Crystal	System	Functional	¹¹⁵In nuclear quadrupole coupling constant [MHz]	Spin density integrated over the atom's Voronoi cell [electrons]
bixbyite indium(III) oxide	($\mathrm{Ga_{In}}$ + $\mathrm{O_{i}}$) complex, charge +1, spin 1/2, on the In site with 6 O at a mean 2.19 Å, about C1 symmetry, nucleus: In with 6 O at 2.09 to 2.23 Å, 3.17 Å from the atom with the most spin	DD-PBE0 on HSE06 geometries	177	0.000